Computed values

WAs2 (tungsten diarsenide) (space group C2/m); DFT (r2SCAN); ΔHf: -0.07 eV per atom
Ti3CN2 (space group I4/mmm); r²SCAN+rVV10 (remark: doubtful: it includes the strain energy of another functional's geometry); ΔHf: -1.73 eV per atom
Ir4Ni2Ge3 (space group Amm2); DFT (PBEsol); ΔHf: -0.12 eV per atom
Hf2TaNbN4 (space group P3m1), 10% unlike-species pairs, P3m1 ordering; DFT (r2SCAN); ΔHf: -1.60 eV per atom